At the DFT-HSE06 level, a defect pair of a substitutional Be impurity at the Ga site and a substitutional P impurity at the N site in wurtzite gallium mononitride (charge 0, spin 1/2, about Cs symmetry, nucleus: Ga with 4 N at 1.97 to 1.98 Å, 3.14 Å from the atom with the most spin) (remark: the isotropic part lacks core polarization) shows a smallest-magnitude principal value of the ⁶⁹Ga hyperfine tensor of -13.6 MHz, an intermediate-magnitude principal value of the ⁶⁹Ga hyperfine tensor of -16.3 MHz and a ⁶⁹Ga principal hyperfine coupling constant (largest in magnitude) of -16.9 MHz.